DFT results

r²SCAN+rVV10//rev-vdW-DF2 predicts that Al3Sc(111) (Al/Sc termination) with an N,N'-dimethylacetamidinate adlayer (1.16 nm² cell, Me-amd: N,N'-dimethylacetamidinate) (remark: not checked against measurements; the surface itself rearranges; a forced packing, past saturation) has a Ē_f per adsorbate (θ = 4.3 nm⁻², zero of energy: CH4(g), NH3(g), H2(g)) of 4.42 eV.

rev-vdW-DF2 predicts that an adlayer of CH3CH(CH2)CH3 on Al/Ni-terminated NiAl(110) (0.94 nm² cell) (remark: not checked against measurements) has an average formation energy per adsorbate at a coverage of 1.1 nm⁻², relative to gas-phase CH4 and H2 of 2.56 eV, an average formation energy per adsorbate at a coverage of 2.1 nm⁻², relative to gas-phase CH4 and H2 of 2.51 eV, an average formation energy per adsorbate at a coverage of 3.2 nm⁻², relative to gas-phase CH4 and H2 of 2.51 eV, an average formation energy per adsorbate at a coverage of 4.3 nm⁻², relative to gas-phase CH4 and H2 of 2.52 eV and an average formation energy per adsorbate at a coverage of 5.3 nm⁻², relative to gas-phase CH4 and H2 of 2.88 eV.

rev-vdW-DF2 predicts that adsorbed atomic silicon on Si-terminated Mo3Si(110) (in-plane cell area 1.35 nm²) (remark: not checked against measurements; at best metastable in rev-vdW-DF2) has an average formation energy per adsorbate at a coverage of 20.7 nm⁻², relative to gas-phase SiH4 and H2 of -0.07 eV.

r²SCAN+rVV10//rev-vdW-DF2 gives a layer of C adatoms on the Si-terminated TiSi(210) surface (b < c < a setting) (in-plane cell area 0.97 nm²) (remark: not checked against measurements) an average formation energy per adsorbate at a coverage of 1.0 nm⁻², relative to gas-phase CH4 and H2 of 2.18 eV.

RPBE//rev-vdW-DF2 predicts that surface-bound CN on the Al-terminated (001) plane of theta-phase CuAl2 (in-plane cell area 1.46 nm²) (remark: not checked against measurements; the surface itself rearranges; at best metastable in rev-vdW-DF2; lies above a mixture of thinner and denser layers in rev-vdW-DF2; may be far too high, as forms that rebuild the surface were set aside) has a Ē_f per adsorbate (θ = 11.6 nm⁻², zero of energy: CH4(g), NH3(g), H2(g)) of 3.22 eV.

r²SCAN+rVV10//rev-vdW-DF2 gives an adlayer of Cp on Ir(111) (in-plane cell area 1.03 nm²) (remark: not checked against measurements) an average formation energy per adsorbate at a coverage of 1.0 nm⁻², relative to gas-phase CH4 and H2 of 4.07 eV, an average formation energy per adsorbate at a coverage of 1.9 nm⁻², relative to gas-phase CH4 and H2 of 4.25 eV, an average formation energy per adsorbate at a coverage of 2.9 nm⁻², relative to gas-phase CH4 and H2 of 4.45 eV and an average formation energy per adsorbate at a coverage of 3.9 nm⁻², relative to gas-phase CH4 and H2 of 4.81 eV.

r²SCAN+rVV10//rev-vdW-DF2 gives N-terminated ε-TaN(10-11) covered with atomic fluorine (in-plane cell area 1.12 nm²) (remark: not checked against measurements; the surface itself rearranges) an average formation energy per adsorbed species at 14.3 per square nanometre, relative to F2 in the gas phase of -4.36 eV.

RPBE//rev-vdW-DF2 predicts that atomic Si adlayer on Pt(111) (in-plane cell area 1.29 nm²) has an average formation energy per adsorbate at a coverage of 0.8 nm⁻², relative to gas-phase SiH4 and H2 of -1.42 eV, an average formation energy per adsorbate at a coverage of 2.3 nm⁻², relative to gas-phase SiH4 and H2 of -1.37 eV, an average formation energy per adsorbate at a coverage of 4.7 nm⁻², relative to gas-phase SiH4 and H2 of -1.27 eV, an average formation energy per adsorbate at a coverage of 5.4 nm⁻², relative to gas-phase SiH4 and H2 of -1.18 eV, an average formation energy per adsorbate at a coverage of 9.3 nm⁻², relative to gas-phase SiH4 and H2 of -0.80 eV and an average formation energy per adsorbate at a coverage of 15.5 nm⁻², relative to gas-phase SiH4 and H2 of -0.48 eV.

rev-vdW-DF2 predicts that an adlayer of CHC on Si-terminated hexagonal MoSi2(10-11) (1.07 nm² cell) (remark: not checked against measurements) has an average formation energy per adsorbate at a coverage of 0.9 nm⁻², relative to gas-phase CH4 and H2 of 2.29 eV, an average formation energy per adsorbate at a coverage of 1.9 nm⁻², relative to gas-phase CH4 and H2 of 2.41 eV, an average formation energy per adsorbate at a coverage of 2.8 nm⁻², relative to gas-phase CH4 and H2 of 2.58 eV, an average formation energy per adsorbate at a coverage of 4.7 nm⁻², relative to gas-phase CH4 and H2 of 2.74 eV and an average formation energy per adsorbate at a coverage of 6.6 nm⁻², relative to gas-phase CH4 and H2 of 2.95 eV.

rev-vdW-DF2 predicts that an adlayer of atomic O on Al/Rh-terminated RhAl(110) (1.01 nm² cell) (remark: not checked against measurements) has an average formation energy per adsorbed species at 1.0 per square nanometre, relative to O2 in the gas phase of -2.99 eV, an average formation energy per adsorbed species at 4.0 per square nanometre, relative to O2 in the gas phase of -3.18 eV, an average formation energy per adsorbed species at 5.9 per square nanometre, relative to O2 in the gas phase of -3.10 eV and an average formation energy per adsorbed species at 7.9 per square nanometre, relative to O2 in the gas phase of -3.06 eV.

RPBE//rev-vdW-DF2 predicts that an adlayer of CHC on Si-terminated IrSi(011) (axes b < a < c) (1.57 nm² cell) (remark: not checked against measurements; lies above a mixture of thinner and denser layers in rev-vdW-DF2) has an average formation energy per adsorbate at a coverage of 8.9 nm⁻², relative to gas-phase CH4 and H2 of 4.35 eV.

RPBE//rev-vdW-DF2 gives atomic N adlayer on Ni(111) (in-plane cell area 0.85 nm²) (remark: not checked against measurements; the surface itself rearranges) an average formation energy per adsorbed species at 9.4 per square nanometre, relative to N2 in the gas phase of 0.44 eV.

optB88-vdW//rev-vdW-DF2 predicts that Si-terminated Mo5Si3(110) with an adlayer of I atoms (in-plane cell area 1.01 nm²) (remark: not checked against measurements) has an average formation energy per adsorbed species at 1.0 per square nanometre, relative to I2 in the gas phase of -1.98 eV, an average formation energy per adsorbed species at 2.0 per square nanometre, relative to I2 in the gas phase of -1.96 eV, an average formation energy per adsorbed species at 3.0 per square nanometre, relative to I2 in the gas phase of -1.93 eV, an average formation energy per adsorbed species at 4.0 per square nanometre, relative to I2 in the gas phase of -1.76 eV, an average formation energy per adsorbed species at 5.0 per square nanometre, relative to I2 in the gas phase of -1.66 eV and an average formation energy per adsorbed species at 6.0 per square nanometre, relative to I2 in the gas phase of -1.59 eV.

optB88-vdW//rev-vdW-DF2 gives CH2CHCH2 on Ru(0001) (in-plane cell area 1.02 nm²) an average formation energy per adsorbate at a coverage of 6.9 nm⁻², relative to gas-phase CH4 and H2 of 2.88 eV.

rev-vdW-DF2 gives C2H5 on Cu(111) (in-plane cell area 0.9 nm²) an average formation energy per adsorbate at a coverage of 7.8 nm⁻², relative to gas-phase CH4 and H2 of 1.86 eV, an average formation energy per adsorbate at a coverage of 8.9 nm⁻², relative to gas-phase CH4 and H2 of 2.14 eV and an average formation energy per adsorbate at a coverage of 10.0 nm⁻², relative to gas-phase CH4 and H2 of 2.33 eV.

rev-vdW-DF2 predicts that EtCp/Rh(211) (in-plane cell area 1.07 nm²) (remark: not checked against measurements; a forced packing, past saturation) has an average formation energy per adsorbate at a coverage of 4.7 nm⁻², relative to gas-phase CH4 and H2 of 6.35 eV.